Simulation summary

We ran PBEsol ΔSCF on r²SCAN+rVV10 geometries on an F atom (bonded to C; one of 3 alike) of gaseous trifluoromethane (CHF3) (isolated molecule) and found that its F 1s photoelectron peak position on a vacuum-referenced binding-energy scale calibrated with one experimental line is 694.55 eV and its F 1s core-electron binding energy shift (ΔCEBE) relative to F bound to H in an isolated HF molecule is 0.24 eV. We ran HSE06 ΔSCF on an added F atom (bonded to 1 Si at 1.59 Å; 5.9 Å into the amorphous SiO2 from the interface) at an O vacancy with added F (charge -1; 3.8 Å into the amorphous SiO2 from the interface) in a stack of SiO2/Si0.75Ge0.25(001) system with the in-plane lattice parameter fixed to that of Si (remark: atoms' shifts narrowly missed their lab check; one small model of the interface; the alloy is an ordered stand-in) and found that its energy separation between the F 1s core level and the Si0.75Ge0.25 VBM, after calibration to one experimental XPS peak is 686.11 eV.